Al2Te5 (Cmc21) (+2% biaxial strain in the (001) plane, other dimensions held) was studied in PET-OMAD-S+D3(BJ) (machine-learned potential) (remark: without LO-TO splitting), where its highest-frequency Γ mode without LO–TO splitting equals 369 cm^-1. monoclinic SnAl2Ag3Sr6 (#5) was studied in MACE-MPA-0 (machine-learned potential), where its vt (polycrystal) equals 1.641 km/s and its Debye temperature (elastic) equals 169.2 K.